Calculated properties

## lone ruthenium adatom on a pseudomorphic Cu monolayer film on Pt(111)
r2SCAN+rVV10 results
remark: functionals disagree on its spin; the added element's arrangement is assumed
energy in the hcp hollow less that in the fcc hollow: -0.104 eV

## wurtzite aluminum nitride, complex of an Al vacancy and Hf incorporated on the Al sublattice, charge +1, spin 3/2, about Cs symmetry, nucleus: N with 3 Al at 1.89 to 1.94 Å, 3.54 Å from the atom with the most spin
r2SCAN on HSE06 geometries results
remark: the ground state is unsure
quadrupole coupling eQVzz/h of ¹⁴N: 4.92 MHz
net spin on the atom (in its Voronoi cell): 0.771 electrons

## amorphous In-Ga-Zn oxide (In:Ga:Zn = 1:3:2), In atom (bonded to 5 O; to 6 O without the defect; 2.15 Å from the defect) at an O vacancy (charge +2; the missing O was bonded to 1 In, 2 Ga and 1 Zn; nearest metals In at 2.1 Å, Zn at 2.3 Å, Ga at 2.4 Å, Ga at 2.4 Å and In at 2.8 Å)
LAK on r2SCAN geometries results
remark: such values missed their lab check, which had only other elements; a learned potential made the glass
quadrupole coupling C_Q of ¹¹⁵In: 227 MHz

## the reaction H2* → 2 H* on Ir(211) precovered with 9.1 O per nm², 1.09 nm² cell
optB88-vdW//rev-vdW-DF2 results
remark: the same calculation in rev-vdW-DF2 missed its lab check on clean surfaces' barriers; a pose with a barely broken bond is lower; an adsorbed state may be short-lived; the layer has a lower arrangement that the search missed; the search may have missed a lower arrangement of the layer; the saddle is mainly another motion than the bond's breaking
activation barrier from the adsorbed reactant: 0.16 eV

## clean α-quartz SiO2(0001), reconstructed with Si–O–Si bridges, N atom (in C3H8N; bonded to 2 C, and to 2 Si of the surface) of the adsorbed product of the step Hf(NEtMe)4 → Hf(NEtMe)3* + NEtMe*, coverage 0.70 per nm²
HSE06 ΔSCF on r2SCAN+rVV10 geometries results
remark: its lab check passed, but had no case like this; the product may have lower forms
core-level N 1s binding energy (from the vacuum level of the adsorbate-free surface, calibrated to one measured line): 406.38 eV

## hexagonal lanthana (P-3m1), Ge incorporated on the La sublattice, net spin 1 μB at charge 0 and 0 μB at charge -1, in a metastable form at charge -1
HSE results
remark: one charge is never the lowest (negative U); one vibration describes it poorly; the host also self-traps holes; such barriers missed their lab check, and real ones can be far lower
classical capture barrier from the configuration-coordinate curves (hole capture at charge -1): 0.43 eV
Marcus capture barrier (hole capture at charge -1): 0.17 eV

## Sr,Mo-codoped polar orthorhombic HfO2 (Pca2₁) with 3.12% Sr and 3.12% Mo on the cation sites, stress-free, one quasi-random Hf30SrMoO64 cell, uniform polarization reversal with the polar and spacer layers swapping roles
r2SCAN+rVV10 results
remark: not checked against measurements
energy of the reversed state relative to the start, with the dopants left in place: 1.5 meV per formula unit
spontaneous polarization (half the charge switched along c): 53.1 μC/cm²

## threefold-coordinated Si atom bonded to two Si and one O, close to the Al2O3/Si(001) interface, 0.6 Å into the Si from interface 2, the lower (001) face of Si against Al2O3, total charge 0, reaction: Si-F + H2O → Si-OH + HF
HSE results
remark: one path at one site in one model; an end point may not be fully relaxed; the path dips below its end; not checked against measurements
energy of the final state relative to the neutral passivated site alone and H2O in the gas: 0.64 eV

## MoI4(g) + (10/3) SiH3N(CH3)2(g) ⟶ MoSi2(s) + (4/3) SiI3N(CH3)2(g) + 2 CH3NCH2(g) + 6 H2(g)
optB88-vdW//rev-vdW-DF2 results
remark: this method missed its lab check, putting depositions too far uphill
electronic reaction energy: -0.28 eV
reaction free energy with each gas at 1 bar (200 °C): -3.30 eV
reaction free energy with each gas at 1 bar (300 °C): -3.83 eV
reaction free energy with each gas at 1 bar (400 °C): -4.36 eV

## monoclinic zirconium dioxide (P21/c), complex of La incorporated on the Zr sublattice and Ga incorporated on the Zr sublattice, charge -2, atom: Ga with 6 O at 1.89 to 2.18 Å, part of the defect
r2SCAN ΔSCF results
remark: such values missed their lab check, which had only other elements
core-level Ga 2p binding-energy shift (relative to Ga on Zr's site at charge -1): -0.31 eV
initial-state part of the Ga 2p shift (relative to Ga on Zr's site at charge -1): -0.32 eV
final-state (screening) part of the Ga 2p shift (relative to Ga on Zr's site at charge -1): 0.01 eV

## O vacancy with 2 added F atoms near the amorphous HfO2/amorphous SiO2 interface, 5.5 Å into the amorphous HfO2 from interface 1
HSE results
remark: one site in one model; a lower structure may be missing; not checked against measurements
binding energy (positive if bound) relative to 2 free F atoms (Fermi level at the VBM of amorphous HfO2): 4.06 eV
binding energy (positive if bound) relative to 2 free F atoms (Fermi level at mid-gap of amorphous HfO2): 9.61 eV

## WC (P-6m2), WC-type structure, in shear on (11-22) along [-1-123], other stresses relaxed
RPBE results
true shear stress (at 21% shear strain): 63.8 GPa
true shear stress (at 24.5% shear strain): 69.5 GPa
true shear stress (at 28% shear strain): 71.5 GPa
true shear stress (at 31.5% shear strain): 70.0 GPa

## ordered Hf0.5Zr0.5O2 (Pc), complex of Sc incorporated on the Hf sublattice and Al incorporated on the Zr sublattice, polar orthorhombic phase, Hf and Zr in alternate (001) planes, charge -1, spin 1/2, about C1 symmetry, nucleus: Hf with 7 O at 2.02 to 2.28 Å, 3.22 Å from the atom with the most spin
HSE results
remark: this charge is never the stable one; the isotropic part lacks core polarization
principal ¹⁷⁷Hf hyperfine value (smallest in size): -2.23 MHz
principal ¹⁷⁷Hf hyperfine value (middle in size): -2.35 MHz
principal ¹⁷⁷Hf hyperfine value (largest in size): -2.43 MHz

## O vacancy with 2 added H atoms near the amorphous ZrO2/amorphous Al2O3 interface, 0.1 Å into the amorphous Al2O3 from interface 1
HSE results
remark: one site in one model; the defect moves or rebonds away from this site; a lower structure may be missing; a nearby site is lower; a lower state of another sort isn't counted; not checked against measurements
binding energy (positive if bound) relative to 2 free H atoms (charge +2 before and after): 3.26 eV

## C on Ga's site with added H near the interface of Al2O3 on GaN(0001), 3.3 Å into the GaN from interface 1, the Ga face, (0001), of GaN against Al2O3
HISS results
remark: one site in one model; includes a wider rearrangement of the stack; an unsure charge correction; the passivant doesn't stay bonded at the defect; not checked against measurements
binding energy (positive if bound) relative to a free H atom (charge +5 before and after): 3.06 eV
binding energy (positive if bound) relative to a free H atom (charge +4 before and after): 3.11 eV
binding energy (positive if bound) relative to a free H atom (charge +3 before and after): 2.03 eV
binding energy (positive if bound) relative to a free H atom (Fermi level at the VBM of GaN): 3.11 eV

## Nb4N3 (I4/mmm), Pt on N's site, the lowest of the inequivalent sites, rich limits set by the pure elements or spontaneous vacancies, ignoring other compounds
r²SCAN results
remark: not checked against measurements
solution energy (Nb-rich, Pt from bulk Pt): 4.08 eV
solution energy (N-rich, Pt from bulk Pt): 6.26 eV

## interstitial oxygen just below the aluminum-terminated (100) surface of NiAl, the most weakly bound atom of an adsorbed layer of 10.6 O atoms/nm² (7 per cell), with the others left on the surface, most stable site 2.15 to 4.3 Å deep
rev-vdW-DF2 results
remark: the layer reconstructs the surface, and other reconstructions may be lower; a whole plane shifted sideways, so it may depend on the slab's size; metastable, as a structure with another adatom moved lies lower
vibrational frequency of O in the fixed host (lowest of three modes): 253 cm⁻¹
vibrational frequency of O in the fixed host (middle of three modes): 319 cm⁻¹
vibrational frequency of O in the fixed host (highest of three modes): 345 cm⁻¹

## gaseous As(SH)2, name: bis(sulfanyl)arsenic
G0W0@ωB97X-D3(BJ)//ωB97X-D3(BJ) results
remark: not checked against measurements
binding energy of occupied level 13 (counted from the highest, with levels of like energy grouped): 22.6 eV
binding energy of occupied level 14 (counted from the highest, with levels of like energy grouped): 23.8 eV

## NbN (P-6m2), Zn migration by the vacancy mechanism, on N's site, paired with a vacancy of N, rich limits set by the pure elements or spontaneous vacancies, ignoring other compounds
r²SCAN results
remark: this method missed its lab check; diffusion in real samples may be far faster
activation energy of diffusion with equilibrium vacancies (Nb-rich): 4.46 eV
activation energy of diffusion with equilibrium vacancies (N-rich): 7.12 eV

## clean anatase TiO2(101) surface, O atom (bonded to H and C, and to Ti of the surface) of intact adsorbed EtOH, coverage 0.86 per nm²
r2SCAN ΔSCF on r2SCAN+rVV10 geometries results
core-level O 1s binding energy (from the vacuum level of the adsorbate-free surface, calibrated to one measured line): 538.86 eV
core-level O 1s binding-energy shift (relative to the substrate's own line): 3.27 eV
initial-state part of the O 1s shift (relative to the substrate's own line): 1.24 eV
final-state (screening) part of the O 1s shift (relative to the substrate's own line): 2.03 eV

## the aqueous cleavage of the Si-O bond of SiF3-OSi(OH)3 (a cluster model of SiO2) by H3PO4 with H3O⁺, 3 further explicit waters, etchant at 1 mol/L, its parts already together, a second alternative to the lowest path found, associative path
PBE0-D3(BJ)/SMD//B3LYP-D4 results
remark: this method missed its lab check
Gibbs energy barrier at 25 °C (largest rise from the reactants or any minimum reached first): 66.4 kJ/mol

## hydroxylated wurtzite ZnO(0001), with 5.6 bridging OH per nm², surface Zn atom (bonded to 4 O; 1.2 Å below the adsorbate-free surface's top heavy atom; one of 3 alike) beside reacted SiHCl3 (split into Cl2HSi (on O) and Cl (on Zn)), coverage 0.92 per nm²
r2SCAN on r2SCAN+rVV10 geometries results
remark: the slab has an unscreened polarization field; other products may be lower
Bader charge of Zn (ground state): 1.30 e
Bader charge of Zn (with the core hole, counting its charge): 1.87 e
range of the initial-state Zn 2p3/2 shifts over the like atoms (highest less lowest): 0.34 eV

## ScF3(100) at its fivefold site, ligand transfer F* + HBr → Br* + HF, which hands Br to a top Sc atom (originally bonded to 5 F), 1.62 nm² cell
HSE06-D3(BJ)//r2SCAN+rVV10 results
remark: not checked against measurements
reaction energy (from the separated reactants to the separated products): -0.08 eV
reaction energy (from the separated reactants to the adsorbed products, before desorption): -0.39 eV
desorption energy of the gaseous product: 0.31 eV

## third transition state in the aqueous cleavage of the Ge-Ge bond of Ge(GeH3)(OH)F-GeH3 (a cluster model of germanium) by HF2⁻, 3 further explicit waters, etchant at 1 mol/L, associative path; at this point: H transfer
B3LYP-D4/C-PCM results
Ge-Ge distance (bond to the leaving group): 4.405 Å
magnitude of the imaginary frequency: 928 cm-1

## tantalum nitride (TaN) (P-6m2), Ga solute, rich limits set by the pure elements or spontaneous vacancies, ignoring other compounds
RPBE on r2SCAN geometries results
remark: not checked against measurements
equilibrium activation energy of diffusion as an interstitial, from its most stable site (Ta-rich): 8.85 eV
equilibrium activation energy of diffusion as an interstitial, from its most stable site (N-rich): 10.74 eV

## bilayer of HfSSe (Se-Hf-S from the bottom) on HfSSe (S-Hf-Se from the bottom) in AbC AcB stacking, sites lettered from the bottom, anions in capitals
r2SCAN+rVV10 results
remark: not checked against measurements
interlayer spacing between the facing atomic planes: 3.203 Å
electrostatic potential step (vacuum above minus below): 65.5 mV
interlayer shear mode of rigid layers: 12.7 cm-1
interlayer breathing mode of rigid layers: 28.1 cm-1
mean electrostatic potential at the upper layer's atoms minus the lower's: 55.0 mV
electron transfer from the lower layer to the upper: -1.51 ×10¹² cm⁻²

## glassy Ga2O3, Ga atom (neighbours O at 1.79, 1.86, 1.90 and 1.91 Å; nearest metal Ga at 3.10 Å; 6.5 Å from the defect) at an O vacancy holding one H (charge 0; as H on metal; the missing O was bonded to 3 Ga; nearest metals Ga at 1.5 Å, Ga at 2.0 Å, Ga at 3.0 Å, Ga at 3.2 Å and Ga at 3.3 Å)
LAK on r2SCAN geometries results
remark: not checked against measurements; a learned potential made the glass; the isotropic part lacks core polarization; this form is never the stable one in HSE06
isotropic ⁶⁹Ga hyperfine coupling: 179 MHz
principal ⁶⁹Ga hyperfine value (smallest in size): 172 MHz
principal ⁶⁹Ga hyperfine value (middle in size): 172 MHz
principal ⁶⁹Ga hyperfine value (largest in size): 192 MHz

## the reaction (CH3)2NNH2* → CH3N(CH2)NH2* + H* on Mo(110) precovered with 1.7 PhEt per nm², 1.75 nm² cell, PhEt: ethylbenzene
RPBE//rev-vdW-DF2 results
remark: the search may have missed a lower arrangement of the layer; any barrier to entering the layer is left out
energy of the transition state relative to the gas-phase reactant: 0.57 eV

## reaction SiH3CH3* → CH3* + SiH3* on Si-terminated IrSi(011) (axes b < a < c) precovered with 8.9 CH3 per nm², 1.57 nm² cell
optB88-vdW//rev-vdW-DF2 results
remark: the same calculation in rev-vdW-DF2 missed its lab check on clean surfaces' barriers; the layer rearranges into a lower form than its reference; the layer has a lower arrangement that the search missed; the barrier may be too high, as the path starts above the reactants' lowest state; counts from the reactant's rearranged layer; the top may be too high, as its layer is in a higher form than the reactant's; the barrier may be too low, as DFT didn't follow the whole path
activation barrier from the adsorbed reactant: 3.01 eV

## amorphous In-Ga oxide (In:Ga = 1:1), O atom (bonded to 3 Ga; 2.92 Å from the defect) at an O vacancy holding one H (charge +1; as H on metal; the missing O was bonded to 3 Ga; nearest metals Ga at 1.7 Å, Ga at 2.0 Å, Ga at 2.3 Å, Ga at 3.3 Å and In at 3.5 Å)
HSE06 on r2SCAN geometries results
remark: such values missed their lab check; a learned potential made the glass
quadrupole coupling C_Q of ¹⁷O: 6.51 MHz

## tetragonal (P42/nmc) phase of ZrO2 doped with Ho on 6.25% of cation sites, with 1.56% of the O sites vacant for charge compensation, stress-free, one quasi-random Zr30Ho2O63 cell
r²SCAN results
remark: not checked against measurements
mean optical permittivity: 5.02

## amorphous-state HfOF2, reaction Hf* + 4 F* + 4 C2H6(g) → Hf vacancy + Hf(C2H5)4(g) + 4 HF(g) at a top Hf atom (originally bonded to 6 F), 1.39 nm² cell
RPBE//r2SCAN+rVV10 results
remark: r2SCAN+rVV10 missed its lab check on which materials etch; one site of one small amorphous model
overall reaction energy per atom removed: 10.91 eV